Crystal & Space group & Case & Theory & Remark & Result & lab value \\
\hline
tetragonal cadmium metaborate & I4/m & - & DFT-HSE06 & - & mean electron effective mass 0.61 electron masses & - \\
cubic RuPtPdCu & F$\bar{4}$3m & - & PBEsol+DMFT & - & largest lasting moment of a d shell in the paramagnet 1.321 μB; largest instantaneous moment of a d shell 1.951 μB; mass enhancement of the quasiparticles 2.389 & - \\
trigonal Sn$_3$Se$_2$Te & P$\bar{3}$m1 & in the Ge$_3$Se$_2$Te lattice & DFT-HSE06 & - & computed band gap 0.00 eV & - \\
D8m pentatungsten trisilicide & - & - & OFR2 & - & density of states within about 0.4 eV of the Fermi level 0.567 states/eV per atom & - \\
In2HfSiO7 & Cm & +0.8% uniaxial strain along [001] & DFT-PBEsol & - & volume 13.5 Å³ per atom & - \\
tetragonal TaNbN & P4/nmm & - & BEEF-vdW & without LO-TO splitting & highest zone-center phonon frequency 544 cm⁻¹ & - \\
tetragonal Pd$_3$NiAu$_2$ & P4/mmm & in the ferromagnetic phase & DFT-PBEsol & - & density of states within about 0.4 eV of the Fermi level 1.022 states/eV per atom; spin polarisation near the Fermi level -35.72 %; largest spin moment on one atom 0.840 μB & - \\
tetragonal Zr$_2$VAu & P4/mmm & - & DFT-PBEsol & - & elastic Debye temperature 236.1 K & - \\
monoclinic Ba$_3$Sr$_2$ZnO$_6$ & C2 & - & MACE-MPA-0+D3(BJ) (machine-learned potential) & - & bulk modulus 70 GPa & - \\
trigonal Zn$_3$Mn$_3$Se$_2$Te$_4$ & P3m1 & - & DFT-PBEsol & - & density of states within about 0.4 eV of the Fermi level 0.456 states/eV per atom; spin polarisation near the Fermi level -70.97 %; largest spin moment on one atom 4.114 μB & - \\
monoclinic Al$_6$GaInSb$_8$ & #8 & - & DFT-HSE06 & - & computed band gap 1.24 eV & - \\
hexagonal Hg$_3$S$_2$Se & P6$_3$mc & (0001)-plane biaxial strain: +2% & MS0 & - & energy relative to the unstrained cell 5.848 meV/atom; mean in-plane stress, positive in tension 1.778 GPa & - \\
hexagonal HgScAu & P6$_3$/mmc & - & SG4 & - & computed band gap 0.00 eV & - \\
cubic Ti$_2$MoRh & Fm$\bar{3}$m & - & DFT-HSE06 & doubtful: it includes the strain energy of another functional's geometry & formation energy -0.61 eV per atom & - \\
D019 Fe3Ga & P63/mmc & +2% uniaxial strain along [0001] & TASK & - & net magnetic moment 1.90 μB per atom & - \\
InGaAl3Sb5 & Cm & - & r2SCANh & - & computed band gap 1.50 eV & - \\
triclinic HgZn$_2$Cd$_2$STe$_4$ & P1 & 50% unlike-species pairs, P1 ordering & PET-OMat-S (machine-learned potential) & - & volume 31.3 Å³ per atom & - \\
orthorhombic vanadium disilicide & Pnma & - & optB88-vdW & doubtful: it includes the strain energy of another functional's geometry & formation energy -0.22 eV per atom & VSi2 (hexagonal, P6222): formation enthalpy -122.2 kJ/mol (298 K) \\
monoclinic CdIn$_2$SnAs$_3$P & Cm & 50% unlike-species pairs, Cm ordering & DFT-PBEsol & - & energy relative to the Cm order with 67% unlike pairs 10.54 meV/atom & - \\
rhombohedral CsPtF$_6$ & R$\bar{3}$m & under uniaxial strain of -1% in the [1$\bar{1}$00] direction & DFT-PBEsol & - & density of states within about 0.2 eV of the Fermi level 1.644 states/eV per atom; energy relative to the unstrained cell 0.306 meV/atom; uniaxial stress, positive in tension -0.253 GPa & - \\
Mo4Au3O12 & Im-3 & +1% biaxial strain in the (001) plane & PBEsol+DMFT & - & largest lasting moment of a d shell in the paramagnet 0.167 μB; largest instantaneous moment of a d shell 1.648 μB; mass enhancement of the quasiparticles 1.181 & - \\
La3PbB & Pm-3m & - & DFT-PBEsol & - & formation energy -0.29 eV per atom & - \\
tetragonal Hf$_2$Ir$_2$Co$_2$InAl & P$\bar{4}$m2 & - & SCAN & - & density of states within about 0.2 eV of the Fermi level 0.251 states/eV per atom; spin polarisation near the Fermi level 93.76 %; largest spin moment on one atom 1.323 μB & - \\
orthorhombic ordered VS$_{0.5}$Se$_{1.5}$ & Pmn2$_1$ & - & TASK & doubtful: the average over energy may be far from the value at the Fermi level itself, and can even change the other way & density of states within about 0.4 eV of the Fermi level 0.458 states/eV per atom & - \\